Calculated properties

Crystal	Symmetry	Case	Functional	Remark	Result
Al2MnTe4	I-42m	[001], [110] shear strain component = +2.25%	r²SCAN	-	maximum phonon frequency at Γ (simulation cell) 366.4 cm-1; largest local spin magnetic moment μ_spin 4.486 Bohr magnetons; energy relative to the unstrained structure 0.967 meV per atom; shear stress τ 0.434 GPa
BiSbO4 (bismuth antimonate)	P1	-	r²SCAN	-	maximum phonon frequency at Γ (simulation cell) 732.9 cm-1; ΔH_mix relative to BiO2 (C2/c) and SbO2 (C2/c) -3.201 meV per atom
ZnBeSe2	I-42d	-	HSE06	-	maximum phonon frequency at Γ (simulation cell) 520.4 cm-1
V2RbCsN4	F-43m	-	r²SCAN	-	maximum phonon frequency at Γ (simulation cell) 1061 cm-1; ΔH_mix relative to RbVN2 (I-42d) and CsVN2 (I-42d) -0.108 meV per atom
BiLuSrBaO6	F-43m	-	GGA-PBEsol	-	maximum phonon frequency at Γ (simulation cell) 721.4 cm-1
NbLa2AsO8	I-4m2	-	r²SCAN	-	maximum phonon frequency at Γ (simulation cell) 883.3 cm-1; ΔH_mix relative to LaNbO4 (I41/amd) and LaAsO4 (I41/amd) 0.732 meV per atom
HfGeS	P4/nmm	-	GGA-PBEsol	-	maximum phonon frequency at Γ (simulation cell) 315.2 cm-1
BaMgTe2	P4/mmm	-	GGA-PBEsol	-	maximum phonon frequency at Γ (simulation cell) 151.5 cm-1
SrBa2O3	Cmcm	-	r²SCAN	-	maximum phonon frequency at Γ (simulation cell) 449.5 cm-1; ΔH_mix relative to BaO (P63/mmc) and SrO (P63/mmc) 16.86 meV per atom
rock-salt calcium telluride	Fm-3m	-	GGA-PBEsol	-	maximum phonon frequency at Γ (simulation cell) 172.3 cm-1
SrBaN6Cl2	Pm	-	HSE06	-	maximum phonon frequency at Γ (simulation cell) 2196 cm-1; ΔH_mix relative to BaN3Cl (P21/m) and SrN3Cl (P21/m) 5.691 meV per atom
InBr2Cl	C2	-	rVV10	-	maximum phonon frequency at Γ (simulation cell) 239.4 cm-1; ΔH_mix relative to InCl3 (C2/m) and InBr3 (C2/m) 2.081 meV per atom
Nb3N5	Cmcm	-	r²SCAN	-	maximum phonon frequency at Γ (simulation cell) 843.2 cm-1
MgS	P42/mnm	at 6 GPa	r²SCAN	-	maximum phonon frequency at Γ (simulation cell) 354.2 cm-1
Zr2TeSe3Cl4	Cm	-	rVV10	-	maximum phonon frequency at Γ (simulation cell) 286.8 cm-1; ΔH_mix relative to ZrSe2Cl2 (C2/m) and ZrTe2Cl2 (C2/m) -7.016 meV per atom
ZrRu2In	Cmmm	-	MACE-MPA-0 (machine-learned potential)	-	maximum phonon frequency at Γ (simulation cell) 214.0 cm-1
ordered K0.25Rb0.75F2	Immm	-	r²SCAN	-	maximum phonon frequency at Γ (simulation cell) 419.8 cm-1
Mg2Cd3S5	Imm2	-	GGA-PBEsol	-	maximum phonon frequency at Γ (simulation cell) 350.4 cm-1
Bi2O2S (bismuth oxysulfide)	Pnnm	at p = 8 GPa	GGA-PBEsol	-	maximum phonon frequency at Γ (simulation cell) 553.8 cm-1
BeMgCsCl5	P1	-	optPBE-vdW	doubtful: it relaxed to a cell whose proportions differ from the given one's by over 8%	maximum phonon frequency at Γ (simulation cell) 613.0 cm-1
AlGa2InAs3P	Cm	-	r²SCAN	-	maximum phonon frequency at Γ (simulation cell) 391.5 cm-1; ΔH_mix relative to InGa2AlP4 (P-42m) and InGa2AlAs4 (P-42m) 5.108 meV per atom
Sr3As2O8	R-3m	-	r²SCAN+D3(BJ)-ATM	-	maximum phonon frequency at Γ (simulation cell) 879.1 cm-1
cubic spinel cadmium indate	-	-	r²SCAN	-	maximum phonon frequency at Γ (simulation cell) 601.8 cm-1
MgCd3S4	P-43m	-	r²SCAN	-	maximum phonon frequency at Γ (simulation cell) 330.5 cm-1; ΔH_mix relative to MgS (F-43m) and CdS (F-43m) 0.711 meV per atom